First-principles data

PBEsol run on NbAl12 in Im-3, No. 204, neutral aluminum vacancy (VAl), supercell size: 26 atoms finished: density of states within about 0.4 eV of the Fermi level = 0.496 states/eV per atom
PBE+D3(BJ) run on MoVS4 in P-6m2 finished: density of states within about 0.4 eV of the Fermi level = 0.292 states/eV per atom, spin polarisation near the Fermi level = -19.24 %, largest spin moment on one atom = 0.697 μB